{"formula": "WMoRu5Cu", "sg": "Amm2, no. 38", "xc": "GGA-PBEsol", "density of states within about 0.2 eV of the Fermi energy [states/eV per atom]": 0.795, "G_Hill [GPa]": 153.8, "E_Hill [GPa]": 396.7, "Poisson's ratio νH in the Hill approximation": 0.289, "longitudinal sound velocity vl (polycrystalline) [km/s]": 6.332, "speed of sound (shear waves, polycrystal) [km/s]": 3.446}
{"formula": "Y4CuZn", "sg": "P4/mmm, no. 123", "case": "cell parameters taken from Y4AgZn", "xc": "HSE06", "density of states within about 0.2 eV of the Fermi energy [states/eV per atom]": 0.692}